Calculated properties

Calculations on Fe₅B₂Si (I4/mcm) (+1.5% [001] uniaxial strain, lateral dimensions fixed) with DFT-PBE yield a N(E) within ~0.4 eV of E_F of 0.824 states/eV per atom, a spin polarization near the Fermi level of -39.99 %, a maximum local spin moment of 2.165 μ_B, an E_strain of 1.736 meV atom⁻¹ and a uniaxial stress σ (positive in tension) of 4.210 GPa.
With DFT-r2SCAN, we obtain for TaNbS₅ (P2/m) a N(E) within ~0.4 eV of E_F of 0.468 states/eV per atom.
With PBE+D3(BJ), we obtain for TaSnMo₂Se₈ (P-6m2) a N(E) within ~0.4 eV of E_F of 0.372 states/eV per atom.
Calculations on La₃FeAl₂O₉ (P4/mmm) (under biaxial strain of -1% in the (110) plane) with DFT-PBEsol yield a N(E) within ~0.4 eV of E_F of 0.186 states/eV per atom, a spin polarization near the Fermi level of -62.24 %, an E_strain of 3.200 meV atom⁻¹ and a ⟨σ_∥⟩ (tension positive) of -4.407 GPa.
Calculations on Hf6CN5 (C2/m) (+1.6% uniaxial strain along [100]) with TPSS yield a N(E) within ~0.4 eV of E_F of 0.255 states/eV per atom.
Calculations on Zr3Mn3Bi2 (R32) (no spin) with DFT-r2SCAN yield a N(E) within ~0.4 eV of E_F of 1.010 states/eV per atom.
With rSCAN, we obtain for Ta₃AlC₂ MAX phase a N(E) within ~0.4 eV of E_F of 0.173 states/eV per atom.
Calculations on TiTa₂NbO₈ (Cmmm) (under an applied pressure of 4 GPa) with DFT-r2SCAN yield a N(E) within ~0.4 eV of E_F of 0.513 states/eV per atom.
Calculations on Ba3TaTi2O9 (P4/mmm) with DFT-PBEsol yield a N(E) within ~0.4 eV of E_F of 0.193 states/eV per atom.
With DFT-PBE, we obtain for Al₄Hf₃C₆ (R-3m) (under biaxial strain of +1.5% in the (0001) plane) a N(E) within ~0.4 eV of E_F of 0.144 states/eV per atom.
With DFT-PBE, we obtain for NaSbSTe (Pmm2) (under an applied pressure of 2 GPa) (remark: doubtful) a N(E) within ~0.4 eV of E_F of 0.218 states/eV per atom.
With WC, we obtain for MnFe₂Ga (I4/mmm) a N(E) within ~0.4 eV of E_F of 0.806 states/eV per atom and a maximum local spin moment of 2.192 μ_B.
Calculations on GaB5N3P3 (Amm2) (at 1.5 GPa) with r2SCAN+rVV10 yield a N(E) within ~0.4 eV of E_F of 0.019 states/eV per atom.
With DFT-PBE, we obtain for Co₂SnSi (Imm2) a N(E) within ~0.4 eV of E_F of 0.662 states/eV per atom.
Calculations on FeTe (ferrous telluride) (Cmcm) with WC (remark: not the ground state) yield a N(E) within ~0.4 eV of E_F of 1.314 states/eV per atom and a maximum local spin moment of 1.583 μ_B. When FeTe (P4/nmm) is measured, the ordered moment is 2.3 μB (for Fe, approximate).
With DFT-PBEsol, we obtain for TaNb5C6 (Pmm2) a N(E) within ~0.4 eV of E_F of 0.742 states/eV per atom.